Calculated properties

Zr5Tl [Cmmm, #65], +2.4% (010) biaxial strain
functional: r²SCAN
lattice constant a: 4.569 Å
lattice constant b: 13.47 Å
lattice constant c: 4.522 Å
density: 7.884 g/cm³
mean distance to the nearest neighbour: 3.179 Å
shortest distance from Zr to its first shell of neighbours: 3.176 Å

Cs2CrBr6 [Fm-3m, #225]
functional: r²SCAN
density of states within about 0.2 eV of the Fermi level: 1.615 states/eV per atom
spin polarisation near the Fermi level: 49.89 %
largest spin moment on one atom: 2.901 μB

AlLiF6 [R-3, #148], in the unit cell of AlAgF6
functional: PBEsol
remark: doubtful: a missing or small moment may come from starting with too little spin, or none
density of states within about 0.2 eV of the Fermi level: 1.195 states/eV per atom

Mg2Sc2Pd3Pt9 [Cm, #8], Cm-ordered, unlike-pair fraction 42%
functional: PET-OMAD-S (machine-learned potential)
formation energy: -0.79 eV/atom

Sn3VSe3Te5 [P3m1, #156], in the unit cell of Mo3VSe3Te5
functional: HSE06
calculated band gap: 0.00 eV

YPd2Zn [Pmma, #51]
functional: HSE06
remark: doubtful: it includes the strain energy of another functional's geometry
formation energy: -0.81 eV/atom

NaOH [R3m, #160]
functional: GW (G0W0 from PBE)
calculated smallest direct gap: 6.431 eV

Hf2NbAl [Cmcm, #63], -1% [001] uniaxial strain
functional: HSE06
volume: 19.3 Å³/atom

HgCd2SSe2 [Cm, #8]
functional: HSE06
formation energy: -0.61 eV/atom

SnGe2SiS8 [P-4, #81]
functional: HSE06
onset of strong absorption (10 per μm): 3.830 eV
reflectance at 589 nm: 19.24 %
refractive index at 589 nm: 2.563
extinction coefficient at 589 nm: 0.000
refractive index at 193 nm: 2.804
extinction coefficient at 193 nm: 1.983

YZrGe [P4/nmm, #129]
functional: r²SCAN
density of states within about 0.2 eV of the Fermi level: 0.702 states/eV per atom
shear modulus (Hill average): 49.08 GPa
Young's modulus (Hill average): 123.9 GPa
elastic constant C11: 138.0 GPa
elastic constant C12: 71.20 GPa
elastic constant C13: 46.32 GPa

ZrTiO4 [I41md, #109], 6 GPa
functional: PBEsol
change in volume: -2.651 %

Nb5MnAu4 [P4/mmm, #123]
functional: PBEsol
volume: 16.4 Å³/atom

Pd2AgSn [P4/mmm, #123]
functional: r²SCAN
remark: doubtful: it relaxed to a cell whose proportions differ from the given one's by over 8%
volume: 16.9 Å³/atom

Sc4PTeSeS [P2/m]
functional: PET-OMAD-S (machine-learned potential)
remark: without LO-TO splitting
highest zone-center phonon: 355 cm-1

Sc8C2N2Se3S [C2/m, #12], -3% (001) biaxial strain
functional: SevenNet-l3i5 (machine-learned potential)
volume: 15.2 Å³/atom

Ba3Au2Zn2P4 [P-3m1, #164], 2 GPa
functional: v2-sregTM
density of states within about 0.4 eV of the Fermi level: 0.183 states/eV per atom

SnReSe4 [C2/m]
functional: rVV10
density of states within about 0.2 eV of the Fermi level: 0.614 states/eV per atom
spin polarisation near the Fermi level: 32.69 %
largest spin moment on one atom: 0.951 μB

Ge4Sn4S2Te5Se [P2/m]
functional: r²SCAN
volume: 26.8 Å³/atom

Ga2SeS [P2/m, #10], -0.5% [010] uniaxial strain
functional: PBEsol
lattice constant a: 4.550 Å
lattice constant b: 3.738 Å
lattice constant c: 9.908 Å
density: 4.937 g/cm³
mean distance to the nearest neighbour: 2.393 Å
shortest distance from Ga to its first shell of neighbours: 2.368 Å

Cd5Hg3Se6Te2 [R3m]
functional: PBEsol
formation energy: -0.38 eV/atom

Co2Cu5Al [R-3m, #166]
functional: PBEsol
lowest optical phonon at the zone centre (negative if imaginary): 49.34 cm⁻¹

CaFeIrGe2 [I-4m2, #119], -0.75% (100) biaxial strain
functional: HSE06
calculated band gap: 0.00 eV

CaIrO3-type ZnGeO3
functional: HSE06
remark: doubtful
calculated band gap: 3.55 eV